Calculated properties

At the r2SCAN+rVV10 level, MoN2F4 in P-1 (under 2 GPa) shows a maximum local spin moment of 1.199 μ_B.

According to DFT (r2SCAN), Cu4Fe2SiGeS8 in Pm has a maximum local spin moment of 3.318 μ_B.

At the DFT (LDA) level, NaFeO3 in R-3 shows a maximum local spin moment of 2.224 μ_B.

At the DFT-PBEsol level, LaNiSb in F-43m (constrained to the LuNiSb lattice) shows a maximum local spin moment of 0.000 μ_B.

According to HSE12s, CoWF6 in R-3 has a maximum local spin moment of 2.774 μ_B.

At the OFR2 level, MnO in Cmc21 shows a maximum local spin moment of 4.105 μ_B. Experiment gives MnO (Fm-3m) an ordered moment of 4.79 μB (for Mn).

According to DFT-PBEsol, DyFe2O6 in P-31m has a maximum local spin moment of 4.881 μ_B.

According to HISS, NaSmO2 in I41/amd has a maximum local spin moment of 4.959 μ_B.

According to r2SCAN+rVV10, R-phase BiFeO3 has a maximum local spin moment of 3.874 μ_B. When it is measured, the ordered moment is 3.8 μB (for Fe, approximate).

According to WC, MnHgCl2 in C2/m has a maximum local spin moment of 4.269 μ_B.

At the PBE0 level, VSnO4 in Cmmm shows a maximum local spin moment of 0.874 μ_B.

According to rev-vdW-DF2+U, K2CrOCl5 in Cm has a maximum local spin moment of 1.415 μ_B.